Within MACE-MPA-0 (machine-learned potential), YSc2In2N5 (space group Imm2) is found to have a bulk modulus B of 174 GPa.
CdS (space group P63mc) (on the lattice of CdSe) was studied in GGA-PBEsol, where its bulk modulus B equals 32 GPa. When unstrained CdS (hexagonal, P63mc) is measured, the bulk modulus is 59 GPa (polycrystal, 293 K).
Within PET-OMat-S+D3(BJ) (machine-learned potential), GaB3N2P2 (space group Imm2) is found to have a bulk modulus B of 56 GPa.
Within MACE-MPA-0 (machine-learned potential), Ba2AlNbO6 (space group P4/mmm) is found to have a bulk modulus B of 144 GPa.
Li2AgAu (space group Fm-3m) was studied in GGA-PBE, where its bulk modulus B equals 50 GPa.
Within PET-OMat-S (machine-learned potential), ZrHfInC (space group P-6m2) is found to have a bulk modulus B of 117 GPa.
Within GGA-PBE, LiPSe2 (space group Cc) is found to have a bulk modulus B of 19 GPa.
ZrTaNbN3 (space group Amm2) was studied in PET-OMat-S (machine-learned potential), where its bulk modulus B equals 296 GPa.